First-principles data

According to PBEsol, the band of the Si-O stretch of OH bonded to Si (mixed with the motion of the slab's own bonds; one mode per cell) at the reacting site after the step O-H* + SiPh(OMe)3 → O-SiPh(OMe)2* + MeOH on SiO2 (amorphous, surface OH: 4.1 nm⁻²) (cell area 1.5 nm²) (remark: not checked against measurements; one small patch, and a learned potential made the glass; the product may have lower forms) has an infrared intensity (per cell, field normal to the surface) of 34 km/mol. According to PBEsol, the band of the N-H stretch of weakly hydrogen-bonded NH bonded to two Si (one mode per cell) at the reacting site before the step N-H* + SiMe2(NMe2)2 → N-SiMe2(NMe2)* + HNMe2 on β-Si3N4(0001) with 6.0 NH2 and 6.0 NH per nm² (1.5 nm² cell) (remark: not checked against measurements) has an infrared intensity (per cell, field normal to the surface) of 18 km/mol. According to PBEsol, the band of the As-H stretch of AsH2 bonded to Ge (2 modes per cell) at the reacting site after the step AsH3(g) → AsH2* + H* (at two bonded surface atoms (bare Ge and bare Ge)) on H/Ge(110) (H-capped everywhere but the reacting site) (cell area 1.4 nm²) (remark: not checked against measurements; the product may have lower forms) has an infrared intensity (per cell, field normal to the surface) of 1.3 km/mol. At the PBEsol level, the band of the O-H stretch of hydrogen-bonded OH bonded to two Hf (the lower in wavenumber of 2 such; one mode per cell) at the reacting site before the step (O)2HfCl2* + H2O → (O)2HfCl(OH)* + HCl (earlier: HfCl4 binds at O-H and loses Cl as HCl, then the grafted group loses Cl as HCl to another O-H) on hydroxylated monoclinic HfO2(-111), with 2.3 terminal OH and 2.3 bridging OH per nm² (1.3 nm² cell) (remark: not checked against measurements) shows an infrared intensity (per cell, field normal to the surface) of 33 km/mol. At the PBEsol level, the band of the antisymmetric Si-H stretch of SiH3 bonded to Si (one mode per cell) at the reacting site after the step Si2H6(g) → Si2H5* + H* (at the two atoms of one dimer (bare Si and bare Si)) on clean Si0.25Ge0.75(001)-2×1 (cell area 2.5 nm²) (remark: not checked against measurements; the product may have lower forms) shows an infrared intensity (per cell, field normal to the surface) of 25 km/mol. At the PBEsol level, the band of the antisymmetric B-H stretch of BH2 bonded to Ge and Si (one mode per cell) at the reacting site after the step B2H6(g) → BH3* + BH3(g) (at the two atoms of one dimer (bare Si and bare Ge)) on Si(001)-(2×1) slab with the remaining surface sites passivated by hydrogen (cell area 2.4 nm²) (remark: not checked against measurements; the product may have lower forms) shows an infrared intensity (per cell, field normal to the surface) of 0.0 km/mol. According to r²SCAN+rVV10, the band of the Hf-O stretch of O bonded to C and Hf (mixed with the motion of the slab's own bonds; one mode per cell) at the reacting site after the step O-H* + Hf(OMe)4 → O-Hf(OMe)3* + MeOH on hydroxylated α-Al2O3(0001) surface with 15.3 bridging OH groups per nm² (cell area 1.4 nm²) (remark: not checked against measurements; the product may have lower forms; less sure, as it couples to atoms that were held) has an infrared intensity (per cell, field normal to the surface) of 7.9 km/mol. According to PBEsol, the band of the torsion of NH2 bonded to Al (mixed with the rock of NH2 bonded to Al; wag of NH2 bonded to Al; one mode per cell) on AlN(10-10) with all Al on-top sites singly occupied by NH2 and all N on-top sites by H (cell area 0.9 nm²) (remark: not checked against measurements; rough, from few k-points) has an infrared intensity (per cell, summed over both in-plane directions) of 96 km/mol. According to rev-vdW-DF2, the band of the skeletal bend at Mo bonded to Cl and four O (mixed with the Zn-O stretch of OH bonded to Mo and Zn; the lower in wavenumber of 2 such; one mode per cell) at the reacting site after the step O-H* + MoO2Cl2 → O-MoO2Cl* + HCl on hydroxylated wurtzite ZnO(0001), with 5.6 bridging OH per nm² (1.1 nm² cell) (remark: not checked against measurements; the slab has an unscreened polarization field; the product may have lower forms) has an infrared intensity (per cell, field normal to the surface) of 4.1 km/mol. At the rev-vdW-DF2 level, the band of the bend of OH bonded to Hf and three Mg (the lower in wavenumber of 2 such; one mode per cell) at the reacting site after the step O-H* + HfCl4 → O-HfCl3* + HCl on hydroxylated MgO(111), with 13.1 bridging OH per nm² (0.9 nm² cell) (remark: not checked against measurements; the product may have lower forms) shows an infrared intensity (per cell, field normal to the surface) of 0.1 km/mol.